formula & system & method & remark & result \\
\hline
reaction Ta(HN(CH3)2)(N(CH3)2)4N* → Ta(N(CH3)2)4N* + HN(CH3)2* on N-terminated ε-TaN(10-11) & - & r2SCAN+rVV10//rev-vdW-DF2 & the same calculation in rev-vdW-DF2 missed its lab check & E$_{a}$ from the adsorbed reactant 0.23 eV \\
reaction NiCp(NO)* → Ni(NO)* + (Cp)* on Al/Ni-terminated NiAl(110) precovered with 4.3 C2H5 per nm² & 0.94 nm² cell & RPBE//rev-vdW-DF2 & the layer rearranges into a higher form than its reference, and a lower one may exist; a lower path may have been missed; only an estimate, as no saddle converged; the reactant is unbound in this method, so this means little & E$_{a}$ from the adsorbed reactant 2.04 eV \\
reaction Hf(N(CH3)2)2(NH2)(Cp)* → Hf(HN(CH3)2)(N(CH3)2)Cp(NH)* on Hf/N-terminated HfN(100) & - & RPBE//rev-vdW-DF2 & a much lower path may exist & E$_{a}$ from the adsorbed reactant 1.58 eV \\
reaction HI* → H* + I* on Ir(111) precovered with 3.1 acac per nm² & 1.61 nm² cell, acac: acetylacetonate & r2SCAN+rVV10//rev-vdW-DF2 & the same calculation in rev-vdW-DF2 missed its lab check on clean surfaces' barriers; the layer has a lower arrangement that the search missed; the barrier may be far too high, as the path may not begin at the reactant's lowest pose; the layer rearranges into a higher form than its reference, and a lower one may exist; the search may have missed a lower arrangement of the layer; the saddle is mainly another motion than the bond's breaking & E$_{a}$ from the adsorbed reactant 0.47 eV; transition-state energy relative to the gas-phase reactant 0.18 eV \\
reaction Ni(iPr-amd)2* → Ni(iPr-amd)* + iPr-amd* on Ni/Si-terminated NiSi(111) precovered with 2.6 H per nm² & 1.54 nm² cell, iPr-amd: N,N'-diisopropylacetamidinate & optB88-vdW//rev-vdW-DF2 & the same calculation in rev-vdW-DF2 missed its lab check on clean surfaces' barriers; the layer rearranges into a higher form than its reference, and a lower one may exist & E$_{a}$ from the adsorbed reactant 0.08 eV \\
SiH$_{3}$N(CH$_{3}$)$_{2}$* dissociation to N(CH$_{3}$)$_{2}$* and SiH$_{3}$* on the Si-terminated TaSi$_{2}$(10$\bar{1}$2) surface at a precoverage of 15.7 F nm⁻² & 1.53 nm² cell & optB88-vdW//rev-vdW-DF2 & the same calculation in rev-vdW-DF2 missed its lab check on clean surfaces' barriers; the surface itself rearranges; the layer rearranges into a lower form than its reference; it may split as it lands; the layer has a lower arrangement that the search missed; the barrier may be too high, as the path starts above the reactants' lowest state; counts from the reactant's rearranged layer; the top may be too high, as its layer is in a higher form than the reactant's; the search may have missed a lower arrangement of the layer; may include a further rebuilding of the surface; only an estimate, as no saddle converged & E$_{a}$ from the adsorbed reactant 2.05 eV \\
ZrF$_{4}$(ads) → ZrF$_{3}$(ads) + F(ads) on clean Si-terminated ZrSi$_{2}$(021), axes c < a < b & - & RPBE//rev-vdW-DF2 & an earlier saddle may be higher; only an estimate, as no saddle converged; the reactant is unbound in this method, so this means little; the top lies below the separated reactants or products & E$_{a}$ from the adsorbed reactant -0.10 eV \\
C54-TiSi$_{2}$(111) surface step SiH$_{2}$Cl$_{2}$(a) → SiH$_{2}$Cl(a) + Cl(a) (Si-terminated, 4.4 CH$_{3}$CH(CH$_{3}$)O/nm² preadsorbed) & 1.36 nm² cell & optB88-vdW//rev-vdW-DF2 & the same calculation in rev-vdW-DF2 missed its lab check on clean surfaces' barriers; the surface itself rearranges; the layer rearranges into a lower form than its reference; an adsorbed state may be short-lived; the layer has a lower arrangement that the search missed; counts from the reactant's rearranged layer; the top may be too high, as its layer is in a higher form than the reactant's; the search may have missed a lower arrangement of the layer; getting through the layer probably has a higher barrier & E$_{a}$ from the adsorbed reactant 1.34 eV \\
reaction NiO(iPr-dad)* → Ni(iPr-dad)* + O* on Ni(111) & iPr-dad: 1,4-diisopropyl-1,4-diazabutadiene & RPBE//rev-vdW-DF2 & the saddle has no imaginary mode on a rigid slab & E$_{a}$ from the adsorbed reactant 0.29 eV \\
formation of SiBrN(CH$_{3}$)$_{2}$* and Br* from adsorbed SiBr$_{2}$N(CH$_{3}$)$_{2}$ on (010)-oriented ScSi with Sc/Si surface termination (Miller indices for c < a < b) & - & optB88-vdW//rev-vdW-DF2 & the same calculation in rev-vdW-DF2 missed its lab check; a reactant or product has no intact minimum; further bonds break past the saddle & E$_{a}$ from the adsorbed reactant 0.10 eV \\
reaction Al(N(CH3)2)(acac)* → Al(acac)* + N(CH3)2* on Al/Cu-terminated θ-CuAl2(101) & acac: acetylacetonate & rev-vdW-DF2 & this method missed its lab check & E$_{a}$ from the adsorbed reactant 0.95 eV \\
reaction Rh(acac)(CO)2* → Rh(CO)2* + acac* on Rh(211) precovered with 1.7 acac per nm² & 1.78 nm² cell, acac: acetylacetonate & RPBE//rev-vdW-DF2 & - & E$_{a}$ from the adsorbed reactant 1.87 eV \\